Simulation summary

mercury(II) chromate [Cmcm]; HSE06 hybrid DFT; computed E<sub>gap</sub> 2.73 eV
CaYB8 [Cmmm]; GGA-PBE; shear modulus μ 127.7 GPa; tensile modulus 303 GPa